DFT results

r2SCAN gives PdAuAgSn (I-4m2) an E<sub>form</sub> of -0.2 eV/atom. r2SCAN+rVV10 predicts that Heusler Co<sub>2</sub>MnSn (+3.38% shear strain between [110] and [001]) has a net magnetization of 1.3 μB/atom. In the lab, unstrained Co2MnSn (Fm-3m) shows a saturation moment per atom of 1.27 μB. PBEsol predicts that ordered Mg<sub>0.25</sub>Cd<sub>0.75</sub>S<sub>0.75</sub>Se<sub>0.25</sub> (P3m1) (at 4 GPa) has a mean atomic volume of 24 A^3/atom. PBEsol gives CaF<sub>6</sub>Zr (R-3) (on the lattice of CaTiF6) a calculated minimum direct band gap of 7.231 eV.